Simulation summary

Formula; Space group; Case; Functional; Remark; Substitution energy [eV]
ordered Ga0.2Al0.8P0.2As0.8; P1, triclinic; antimony on the arsenic site (site 4 of 4), 1 in 12; AM05; doubtful: it includes the strain energy of another functional's geometry; 0.88
PbSnS2; R3m, rhombohedral; gallium on the tin site, 1 in 7; LDA; doubtful: it includes the strain energy of another functional's geometry; 0.35
TaMoN; P4/nmm, tetragonal; lutetium on the tantalum site, 1 in 8; HSE06; -; -0.80
keithconnite (Pd20Te7); -; bromine on the tellurium site (12-fold site), 1 in 14; SCAN+rVV10; doubtful: it includes the strain energy of another functional's geometry; 1.73